beta-NbBiO4 was studied in DFT-PBEsol, where its electron effective mass m* equals 0.96 mₑ.

Within optB88-vdW, C10H14O4Pt [P-1] (at 2 GPa) is found to have an electron effective mass m* of 2.35 mₑ.

Within MGGAC, Ta2Na2Se3S [P3m1] (+2% biaxial strain in the (0001) plane) (remark: doubtful) is found to have an electron effective mass m* of 0.39 mₑ.

Cd3Sn2S3Se2 [R3m] was studied in DFT-PBEsol, where its electron effective mass m* equals 0.58 mₑ.

Within DFT-r2SCAN, BaCs2ClI3 [Immm] (remark: doubtful) is found to have an electron effective mass m* of 0.39 mₑ.

Within HSE06+D3(BJ), C26H12F6N2S4 [P-1] is found to have an electron effective mass m* of 7.16 mₑ.

Within DFT-r2SCAN, GaAlS2Te [Pmm2] (+3% shear strain between [100] and [001]) (remark: doubtful) is found to have an electron effective mass m* of 0.54 mₑ.

Lu2S3 [R-3m] (+2% biaxial strain in the (0001) plane) was studied in rev-vdW-DF2, where its electron effective mass m* equals 0.57 mₑ.